First-principles data

Formula; Symmetry; System; Functional; Remark; Result
bixbyite In2O3; Ia-3; Li on In's site, on the In site with 6 O neighbours at a mean 2.19 Å, net spin 1 μB at charge -1 and 0 μB at charge -2; DD-r2SCAN; "one charge is never the lowest (negative U); the host also self-traps holes; such barriers missed their lab check, and real ones can be far lower"; Marcus barrier for hole capture in charge state -2 0.12 eV
sinoite (disilicon dinitride oxide); -; zinc on the silicon site, spin state with total moment 1 μB for defect charge -1 and 0 μB for defect charge -2; DD-r2SCAN; such barriers missed their lab check, and real ones can be far lower; Marcus barrier for hole capture in charge state -2 0.70 eV
IGZO (InGaZnO4); #10; selenium on the oxygen site, cation-ordered structure, O site coordinated by 1 Ga + 3 In, average distance 2.15 Å, total magnetic moment 1 μB for q = +1 and 0 μB for q = 0, metastable configuration for q = +1; r2SCAN; "one charge is never the lowest (negative U); from an extrapolated curve; such barriers missed their lab check, and real ones can be far lower"; "E_b (Marcus), electron capture, q = +1 0.52 eV; classical barrier for hole capture at charge state 0 (configuration-coordinate diagram) 0.10 eV; Marcus barrier for hole capture in charge state 0 0.11 eV"
m-zirconium oxide; -; rhodium on the zirconium site, spin state with total moment 1 μB for defect charge 0 and 0 μB for defect charge -1; HISS; "the host also self-traps holes; such barriers missed their lab check, and real ones can be far lower"; Marcus barrier for hole capture in charge state -1 0.46 eV
diamond cubic silicon; #227; carbon–copper complex (C_Si–Cu_i), spin state with total moment 0 μB for defect charge +1 and 1 μB for defect charge 0; r2SCAN; "one charge is never the lowest (negative U); the pair isn't bound at some charges; such barriers missed their lab check, and real ones can be far lower"; E_b (Marcus), electron capture, q = +1 0.15 eV
alpha-quartz silicon dioxide; #154; silicon interstitial, net spin moment: 0 μB for charge +4, 1 μB for charge +3, metastable defect configuration for charge +4; DD-r2SCAN; "one charge is never the lowest (negative U); an unsure charge correction; other motions may carry the capture; the carrier moves to other atoms on the way, and a lower barrier may exist; one vibration describes it poorly; such barriers missed their lab check, and real ones can be far lower"; E_b (Marcus), electron capture, q = +4 1.38 eV
zinc-blende indium(III) phosphide; #216; gallium on the phosphorus site, net spin moment: 0 μB for charge +4, 1 μB for charge +3, metastable defect configuration for charge +3; HSE06; "it has rearranged away from the named sites; one charge is never the lowest (negative U); other motions may carry the capture; such barriers missed their lab check, and real ones can be far lower"; E_b (Marcus), electron capture, q = +4 0.52 eV
baddeleyite-type hafnium dioxide; -; rhodium on the hafnium site, spin state with total moment 3 μB for defect charge +2 and 2 μB for defect charge +1; r2SCAN; "the same atoms are lower as another defect; the spin is unsure; one charge would lose its carrier to a band; the host also self-traps holes; from an extrapolated curve; such barriers missed their lab check, and real ones can be far lower"; Marcus barrier for hole capture in charge state +1 0.19 eV
β-Si3N4; P63/m; Zn on Si's site, net spin 1 μB at charge -1 and 0 μB at charge -2; HSE06; such barriers missed their lab check, and real ones can be far lower; Marcus barrier for hole capture in charge state -2 0.14 eV
4H-silicon carbide; -; arsenic–vacancy complex (As_Si–V_C), on the C h site and the Si h site, net spin polarization 1 μB in the +2 charge state and 0 μB in the +1 charge state; DD-r2SCAN; such barriers missed their lab check, and real ones can be far lower; "E_b (Marcus), electron capture, q = +2 2.23 eV; classical barrier for hole capture at charge state +1 (configuration-coordinate diagram) 0.22 eV; Marcus barrier for hole capture in charge state +1 0.20 eV"
hexagonal lanthanum(III) oxide; -; manganese on the lanthanum site, spin state with total moment 4 μB for defect charge 0 and 5 μB for defect charge -1; HSE06; "a lower electronic state was found; the carrier changes its orbital on the way; one vibration describes it poorly; such barriers missed their lab check, and real ones can be far lower"; E_b (Marcus), electron capture, q = 0 0.06 eV
wurtzite GaN; P63mc; F on N's site next to a vacancy of Ga, net spin 2 μB at charge +1 and 1 μB at charge 0; DD-r2SCAN; "the spin is unsure; other motions may carry the capture; the carrier moves to other atoms on the way, and a lower barrier may exist; such barriers missed their lab check, and real ones can be far lower"; Marcus barrier for hole capture in charge state 0 0.26 eV
germanium-I; -; vacancy, net spin moment: 1 μB for charge -1, 2 μB for charge -2, metastable defect configuration for charge -1; HISS; "the spin is unsure; such barriers missed their lab check, and real ones can be far lower"; "E_b (Marcus), electron capture, q = -1 0.27 eV; Marcus barrier for hole capture in charge state -2 0.47 eV"
zinc-blende SiGe; F-43m; Ni on Si's site, an ordered alloy, net spin 1 μB at charge -1 and 2 μB at charge -2; DD-r2SCAN; "the spin is unsure; other motions may carry the capture; the carrier changes its orbital on the way; such barriers missed their lab check, and real ones can be far lower"; Marcus barrier for hole capture in charge state -2 1.10 eV
cubic boron arsenide; #216; boron vacancy, spin state with total moment 2 μB for defect charge -1 and 1 μB for defect charge -2; r2SCAN; "the spin is unsure; the carrier changes its orbital on the way; other motions may carry the capture; such barriers missed their lab check, and real ones can be far lower"; Marcus barrier for hole capture in charge state -2 1.99 eV
C; Fd-3m; Ni on C's site, net spin 1 μB at charge +1 and 2 μB at charge 0; HSE06; "the spin is unsure; the carrier changes its orbital on the way; such barriers missed their lab check, and real ones can be far lower"; Marcus barrier for hole capture in charge state 0 1.64 eV
wurtzite aluminum nitride; #186; nickel on the aluminum site, spin state with total moment 2 μB for defect charge +1 and 3 μB for defect charge 0; r2SCAN; "from an extrapolated curve; such barriers missed their lab check, and real ones can be far lower"; Marcus barrier for hole capture in charge state 0 0.07 eV